Calculated properties

Sb₃O₄Cl (space group P2/c)
functional: r²SCAN
formation energy: -1.37 eV atom⁻¹

half-Heusler BiCuMg (space group F-43m), CB electrons
functional: r2SCAN + SOC
remark: The undoped crystal's own electrons and holes change the coefficient by 10 μV/K or more up to 10²¹ per cm³ at 300 K, up to 10²¹ at 600 K and up to 10²¹ at 900 K, and the second set's often at heavier doping and lower temperature too. Those values hang on the overlap, and on giving electrons and holes the same relaxation time. r2SCAN can close a real gap. HSE06 gives these bands no gap
maximum power factor divided by relaxation time at 300 K: 0.69 ×10¹⁰ W/(m K² s)
maximum power factor divided by relaxation time at 600 K: 2.8 ×10¹⁰ W/(m K² s)
maximum power factor divided by relaxation time at 900 K: 7.0 ×10¹⁰ W/(m K² s)

calcium silver germanide CaAg₂Ge₂ (space group I4/mmm)
functional: r²SCAN
plasma frequency ω_p: 5.4 eV
rms Fermi velocity √⟨v_F²⟩: 0.92 ×10⁶ m/s
ω_log: 13 meV
root-mean-square phonon energy ħω_2 weighted by electron–phonon coupling: 16 meV
product λ⟨ω²⟩ of electron-phonon coupling strength and mean-square phonon energy: 77 meV²
phonon energy at 50% of the integrated e-ph coupling strength λ: 16 meV

Ba-Rh-Sn compound BaRh₂Sn₂ (space group I4/mmm)
functional: r²SCAN
highest phonon energy ħω_max: 27 meV